Simulation summary

Within DFT-PBEsol, ordered Ba0.5Sr0.5Rh2Ge2(010) [#12] (4.2 Å film) is found to have a surface energy of 1.38 J/m^2. The (11-20) surface of PdAu [P-6m2] (4.2 Å film) was studied in DFT-PBE (remark: doubtful: it includes the strain energy of another functional's geometry), where its surface energy equals 1.27 J/m^2. rutile GeO2(101) (12.1 Å film) was studied in DFT-PBE (remark: doubtful: it includes the strain energy of another functional's geometry), where its surface energy equals 1.50 J/m^2. cinnabar-type HgSe(10-10) (13.5 Å film) was studied in DFT-PBEsol, where its surface energy equals 0.34 J/m^2. The (110) surface of TeSe [P4/mmm] (17.2 Å film) was studied in SCAN (remark: doubtful: it includes the strain energy of another functional's geometry), where its surface energy equals 0.22 J/m^2. SnO2(010) [#61] (14.5 Å film) was studied in DFT-PBEsol, where its surface energy equals 1.38 J/m^2. PdNiGeSi(001) [#4] (11.1 Å film) was studied in r2SCAN+rVV10 (remark: doubtful: it includes the strain energy of another functional's geometry), where its surface energy equals 1.26 J/m^2. Experimentally, Al (fcc, Fm-3m) has a mean surface energy of 1.14 J/m². Within SevenNet-0 (machine-learned potential), Al(110) (11.4 Å film) is found to have a surface energy of 0.71 J/m^2. Within SevenNet-0 (machine-learned potential), the (10-10) surface of ScHf2C3 [P-3m1] (8.5 Å film) is found to have a surface energy of 3.39 J/m^2. RhCo(10-10) [#194] (6.8 Å film) was studied in DFT-PBEsol, where its surface energy equals 2.41 J/m^2. Within DFT-PBEsol, the (11-20) surface of wurtzite AlP [P63mc] (5.8 Å film) is found to have a surface energy of 0.97 J/m^2. Within SCAN, the (11-20) surface of CuCrS2 [R3m] (6.9 Å film) (remark: doubtful: it includes the strain energy of another functional's geometry) is found to have a surface energy of 0.83 J/m^2. Within DFT-r2SCAN, the (110) surface of LaOBiTe2 [P4/nmm] (6.4 Å film) is found to have a surface energy of 0.56 J/m^2. Cr2CO(11-20) [#187] (4.1 Å film) was studied in DFT-PBE (remark: doubtful), where its surface energy equals 2.08 J/m^2. W2CoB2(100) [#71] (9.5 Å film) was studied in MACE-MPA-0 (machine-learned potential), where its surface energy equals 4.02 J/m^2. Within revTPSS, HfSiO4(010) [#65] (13.0 Å film) (remark: doubtful: it includes the strain energy of another functional's geometry) is found to have a surface energy of 1.27 J/m^2. Within DFT-r2SCAN, PdNiSi2(010) [#11] (5.1 Å film) (remark: doubtful: it includes the strain energy of another functional's geometry) is found to have a surface energy of 1.66 J/m^2. The (010) surface of orthorhombic MgSiN2 [Pna21] (13.0 Å film) was studied in PET-OMat-S (machine-learned potential), where its surface energy equals 1.95 J/m^2. CuInSe2(11-20) [#160] (6.1 Å film) was studied in DFT-PBEsol, where its surface energy equals 0.38 J/m^2. Si2N2O(010) [#36] (11.1 Å film) was studied in DFT-PBEsol (remark: doubtful: it includes the strain energy of another functional's geometry), where its surface energy equals 2.18 J/m^2. Within DFT-PBEsol, PdAuSn8(010) [#21] (5.8 Å film) is found to have a surface energy of 0.40 J/m^2. Within DFT-PBEsol, NaBiSe2(11-20) [#160] (9.8 Å film) is found to have a surface energy of 0.06 J/m^2. Within DFT (LDA), InAl2P3(11-20) [#156] (4.0 Å film) (remark: doubtful: it includes the strain energy of another functional's geometry) is found to have a surface energy of 0.78 J/m^2. In the lab, Bi (phase not stated) shows a mean surface energy of 0.501 J/m² (509 to 518 K). The (0001) surface of rhombohedral Bi [R-3m] (3.8 Å film) was studied in DFT-PBEsol (remark: doubtful: it includes the strain energy of another functional's geometry), where its surface energy equals 0.24 J/m^2. In the lab, GaP (zinc-blende, F-43m) shows a surface energy of 1.9 J/m² ((110) face). GaP(0001) [#166] (12.9 Å film) was studied in DFT (LDA) (remark: doubtful: it includes the strain energy of another functional's geometry), where its surface energy equals 1.64 J/m^2. TiNbGe4(010) [#38] (7.4 Å film) was studied in DFT-r2SCAN (remark: doubtful: it includes the strain energy of another functional's geometry), where its surface energy equals 1.42 J/m^2. The (0001) surface of akimotoite (MgSiO3) [R-3] (13.7 Å film) was studied in rigid-ion Morse (force field), where its surface energy equals 1.51 J/m^2. epsilon-Au3In(100) (4.7 Å film) was studied in DFT-PBEsol, where its surface energy equals 0.80 J/m^2. SiCO4(010) [#9] (7.8 Å film) was studied in MACE-MPA-0 (machine-learned potential), where its surface energy equals -0.06 J/m^2. Pt2Mo-type VNi2(001) [#71] (7.5 Å film) was studied in r2SCAN+rVV10 (remark: doubtful: it includes the strain energy of another functional's geometry), where its surface energy equals 3.30 J/m^2. IrCu(110) [#123] (3.8 Å film) was studied in DFT-PBE (remark: doubtful: it includes the strain energy of another functional's geometry), where its surface energy equals 2.21 J/m^2. Within DFT-PBE, GaSb(001) [#205] (7.5 Å film) is found to have a surface energy of 0.31 J/m^2.